Calculated properties

With r²SCAN with HSE06 band edges, we obtain for Al replacing Ge in Cd2GeSiP4 (space group No. 82) a (0/-) thermodynamic transition level above the valence band edge of 0.03 eV and a (0/-) thermodynamic transition level below the conduction band edge of 2.05 eV. Calculations on Cd replacing Cu in CuC2N3 (space group No. 63) with DD-RSH-CAM yield a (+/0) thermodynamic transition level above the valence band edge of 3.33 eV, a (+/0) thermodynamic transition level below the conduction band edge of 1.45 eV, a (0/-) thermodynamic transition level above the valence band edge of 4.19 eV and a (0/-) thermodynamic transition level below the conduction band edge of 0.60 eV. Calculations on the Zn–Mg complex (Zn_{Ga}–Mg_{Ga}) in wurtzite GaN (space group No. 186) with DFT-r2SCAN yield a (0/-) thermodynamic transition level above the valence band edge of 0.16 eV and a (-/2-) thermodynamic transition level above the valence band edge of 0.72 eV. With DD-RSH-CAM, we obtain for Se replacing P in IrSbP (space group No. 14) (remark: further charges may be stable) a (+/-) thermodynamic transition level above the valence band edge of 0.74 eV and a (+/-) thermodynamic transition level below the conduction band edge of 0.48 eV. Calculations on Nb replacing W in rhombohedral WS2 with DFT-HSE06 yield a (0/-) thermodynamic transition level above the valence band edge of 0.09 eV and a (0/-) thermodynamic transition level below the conduction band edge of 1.51 eV. With r²SCAN+rVV10 with HSE06 band edges, we obtain for F replacing Te in tetradymite (Bi2Te2S) (space group No. 166) (remark: further charges may be stable) a (+/0) thermodynamic transition level above the valence band edge of 0.78 eV and a (+/0) thermodynamic transition level below the conduction band edge of 0.00 eV. Calculations on an O-on-Te antisite defect in Ba2OTe (space group No. 129) with DD-RSH-CAM yield a (+/0) thermodynamic transition level above the valence band edge of 0.95 eV and a (+/0) thermodynamic transition level below the conduction band edge of 2.25 eV. With DD-RSH-CAM, we obtain for a B-on-Se antisite defect in CuBSe2 (space group No. 33) (site 4a at 0.11 0.14 0.61) (remark: further charges may be stable) a (-/2-) thermodynamic transition level above the valence band edge of 2.05 eV, a (-/2-) thermodynamic transition level below the conduction band edge of 0.82 eV, a (2-/3-) thermodynamic transition level above the valence band edge of 2.10 eV and a (2-/3-) thermodynamic transition level below the conduction band edge of 0.77 eV. Calculations on a vanadium-on-In antisite defect in orthorhombic InVO4 with r²SCAN with HSE06 band edges yield a (2+/+) thermodynamic transition level above the valence band edge of 1.29 eV, a (2+/+) thermodynamic transition level below the conduction band edge of 3.42 eV, a (+/0) thermodynamic transition level above the valence band edge of 2.52 eV, a (+/0) thermodynamic transition level below the conduction band edge of 2.19 eV, a (0/-) thermodynamic transition level above the valence band edge of 3.79 eV and a (0/-) thermodynamic transition level below the conduction band edge of 0.92 eV. Calculations on a Cu monovacancy in copper cadmium tin sulfide (Cu2CdSnS4) (space group No. 31) with DD-RSH-CAM yield a (0/-) thermodynamic transition level above the valence band edge of 0.07 eV and a (0/-) thermodynamic transition level below the conduction band edge of 1.49 eV. Calculations on Al on C's site in 15R-SiC (space group R3m) (site 3a at 0 0 0.05) with r²SCAN with HSE06 band edges yield a (3+/2+) thermodynamic transition level above the valence band edge of 0.57 eV, a (3+/2+) thermodynamic transition level below the conduction band edge of 2.29 eV, a (2+/+) thermodynamic transition level above the valence band edge of 0.92 eV and a (2+/+) thermodynamic transition level below the conduction band edge of 1.94 eV. With r²SCAN with HSE06 band edges, we obtain for Ni replacing Nb in strontium aluminum niobium oxide (Sr4AlNbO8) (space group No. 14) a (2-/3-) thermodynamic transition level above the valence band edge of 2.84 eV and a (2-/3-) thermodynamic transition level below the conduction band edge of 1.76 eV. Calculations on a H interstitial defect in InSiTe3 (space group No. 12) with DFT-HSE06 (remark: further charges may be stable) yield a (+/-) thermodynamic transition level above the valence band edge of 1.00 eV and a (+/-) thermodynamic transition level below the conduction band edge of 0.09 eV. With r²SCAN with HSE06 band edges, we obtain for a Ba monovacancy in BaCN2 (space group No. 167) (remark: further charges may be stable; By its imaginary polar vibration the perfect crystal would distort at 0 K, and these numbers are for the undistorted form) a (-/2-) thermodynamic transition level above the valence band edge of 1.55 eV and a (-/2-) thermodynamic transition level below the conduction band edge of 1.74 eV. With r²SCAN+rVV10 with HSE06 band edges, we obtain for Al on Zn's site in Zn2SnSe4 (space group I-4) (site 2c at 0 0.5 0.25) a (+/0) thermodynamic transition level above the valence band edge of 1.75 eV and a (+/0) thermodynamic transition level below the conduction band edge of 0.02 eV. With DD-RSH-CAM, we obtain for an Al-on-Zn antisite defect in defect chalcopyrite ZnAl2Se4 a (+/-) thermodynamic transition level above the valence band edge of 3.50 eV and a (+/-) thermodynamic transition level below the conduction band edge of 0.41 eV.